DFT results

crystal & system & method & remark & heat of reaction at 298 K (ΔH) [eV] \\
\hline
formation of solid molybdenum from MoF5(g) and 5 SiH(CH3)3(g) with release of 5 SiF(CH3)3(g) and 5/2 H2(g) & - & ωB97M(2) with measured sublimation enthalpies & the same calculation in ωB97M-V missed its lab check & -7.63 \\
reaction Ru(MeCp)2(g) + 12 (CH3)2NNH2(g) → Ru(s) + 12 CH3NCH2(g) + 12 HCN(g) + 19 H2(g) & - & ωB97M-V with measured sublimation enthalpies & this method missed its lab check & 16.68 \\
reaction Rh(EtCp)(cod)(g) + 67/2 N2O(g) → Rh(s) + 15 CO2(g) + 7 H2(g) + 67/2 N2(g) + 7/2 H2O(g) & cod: 1,5-cyclooctadiene & ωB97M-V with measured sublimation enthalpies & this method missed its lab check & -101.18 \\
reaction Ir(acac)3(g) + 15/2 H2(g) → Ir(s) + 6 CO(g) + 9 CH4(g) & acac: acetylacetonate & ωB97M-V with measured sublimation enthalpies & this method missed its lab check & -2.85 \\
reaction TaCp(CO)4(g) + 2 SiH3N(CH3)2(g) → TaSi2(s) + 2 CH3NCH2(g) + 5/3 CH3CCH(g) + 4 CO(g) + 19/6 H2(g) & - & ωB97M-V with measured sublimation enthalpies and rev-vdW-DF2's formation energy of the solid & this method missed its lab check & 5.04 \\
reaction TaCl5(g) + 3/2 [AlCl3]2(g) + 7 H2(g) → Al3Ta(s) + 14 HCl(g) & - & ωB97M(2) with measured sublimation enthalpies and rev-vdW-DF2's formation energy of the solid & the same calculation in ωB97M-V missed its lab check & 13.71 \\
the reaction Ti(N(CH3)2)3Cp(g) + 13/2 [AlH(CH3)2]2(g) → Al3Ti(s) + Al(CH3)2Cp(g) + 9 Al(CH3)3(g) + 3 HCN(g) + 19/2 H2(g) & - & ωB97M(2) with measured sublimation enthalpies and rev-vdW-DF2's formation energy of the solid & the same calculation in ωB97M-V missed its lab check & 8.68 \\
reaction Ir(Me-amd)(CO)2(g) + SiH2Cl2(g) → IrSi(s) + 1/2 CH3CHNCH3(g) + 1/2 CH3NCCH2(g) + CH2NH(g) + 2 CO(g) + 2 HCl(g) & Me-amd: N,N'-dimethylacetamidinate & CCSD(T) with measured sublimation enthalpies and rev-vdW-DF2's formation energy of the solid & - & 2.49 \\